Simulation summary

KNaSr2Cl6 (space group R3), -0.8% biaxial strain in the (10-10) plane; HSE06; calculated smallest direct gap 6.667 eV; energy relative to the unstrained cell 0.500 meV/atom; mean in-plane stress, positive in tension -0.228 GPa
monoclinic BaSiP2O8 (space group C2/m), -2.4% biaxial strain in the (001) plane; HSE06; calculated smallest direct gap 7.474 eV; mean in-plane stress, positive in tension -7.091 GPa
orthorhombic SiCl3At (space group Pmn2_1); DD-r2SCANH; calculated smallest direct gap 6.701 eV
cubic YCoZn4 (space group F-43m), at 10 GPa; optPBE-vdW; calculated smallest direct gap 0.715 eV
MgHg2Zn3Te6 (space group P3m1), -2.4% biaxial strain in the (10-10) plane; HSEsol; calculated smallest direct gap 1.033 eV
hexagonal ZnS (space group P6_3mc), at 10 GPa; TM; calculated smallest direct gap 2.717 eV [observed: ZnS (cubic, F-43m) at ambient pressure: band gap 3.68 eV (298 K)]
monoclinic YbYO4 (space group Cm); DD-RSH-CAM (remark: 4f levels left out); calculated smallest direct gap 7.611 eV
monoclinic Bi2Y2Te3S3 (space group Pm); r2SCAN+D3(BJ); calculated smallest direct gap 0.911 eV